Calculated properties

A surface F atom (bonded to Al, and to Al of the adsorbate; 0.6 Å below the adsorbate-free surface's top heavy atom; one of 2 alike) beside reacted AlMe3 (split into C2H6Al (on F) and CH3 (on Al)) on F-terminated amorphous Al2O3 (7.2 F nm⁻²) (adsorbed at an areal density of 0.90/nm²) was studied in r²SCAN ΔSCF on r²SCAN+rVV10 geometries (remark: its lab check passed, but had no case like this; one small patch, and a learned potential made the glass; the surface is metastable, as it has a lower form; other products may be lower), where its core-level F 1s binding energy (from the vacuum level of the adsorbate-free surface, calibrated to one measured line) equals 693.72 eV.